{"formula": "wurtzite GaN", "sg": "P63mc", "case": "F on N's site next to Mn on Ga's site, charge +2, spin 2, about Cs symmetry, nucleus: F with 3 Ga at 2.17 to 2.22 Å and 1 Mn at 2.29 Å, part of the defect, 2.29 Å from the atom with the most spin", "xc": "HSE06 hybrid DFT", "remark": "in a test radical the isotropic part was over 25% off the all-electron value", "principal ¹⁹F hyperfine value (smallest in size) [MHz]": 57.0, "principal ¹⁹F hyperfine value (middle in size) [MHz]": 61.1, "principal ¹⁹F hyperfine value (largest in size) [MHz]": 100, "core-polarization part of the isotropic ¹⁹F hyperfine coupling [MHz]": -8.76}
{"formula": "gas-phase ligand exchange between Ni(CH2CHCH2)2 and GeH4 to form NiH(CH2CHCH2) and GeH3CH2CHCH2", "xc": "transition-state theory with Eckart tunneling on ωB97M-V//ωB97X-D3(BJ)", "remark": "not checked against measurements", "log10 of the rate constant in cm³ molecule⁻¹ s⁻¹ (100 °C, high-pressure limit)": -26.5, "log10 of the rate constant in cm³ molecule⁻¹ s⁻¹ (200 °C, high-pressure limit)": -22.7, "log10 of the rate constant in cm³ molecule⁻¹ s⁻¹ (300 °C, high-pressure limit)": -21.0, "log10 of the rate constant in cm³ molecule⁻¹ s⁻¹ (400 °C, high-pressure limit)": -19.8}
{"formula": "glassy HfAl2O5", "case": "reaction Hf-O + NH3 → Hf-NH2 + H-O of one molecule with one Hf-O bond, at one 2 Å bond picked as typical, with the attacked Hf bonded to 7 O, and the leaving O to 1 Al and 2 Hf at angles of 103° and 121° to the bond, before the molecule comes", "xc": "r2SCAN+rVV10", "remark": "a learned potential made the glass", "Bader charge of the attacked Hf [e]": 2.61, "Bader charge of the leaving O [e]": -1.42}
{"formula": "reaction of Al(CH3)2Cl with PH3 to form Al(CH3)2(PH2) and HCl in the gas phase", "xc": "ωB97M-V//ωB97X-D3(BJ)", "reaction enthalpy at 298 K [kJ/mol]": 127.0, "Gibbs energy of reaction at 100 °C and 1 bar [kJ/mol]": 125.3, "Gibbs energy of reaction at 200 °C and 1 bar [kJ/mol]": 124.6, "Gibbs energy of reaction at 300 °C and 1 bar [kJ/mol]": 123.7, "Gibbs energy of reaction at 400 °C and 1 bar [kJ/mol]": 122.7}